HSE predicts that LiZnF4 (P21/c) has a calculated band gap of 1.64 eV. HSE predicts that Na4FeU3N8 (C2/m) has a calculated band gap of 1.77 eV. r²SCAN predicts that CrMn2Pt (I4/mmm) has a calculated band gap of 0.00 eV. HSE predicts that Ba4SbSe2Br (I4/mmm) has a calculated band gap of 1.10 eV.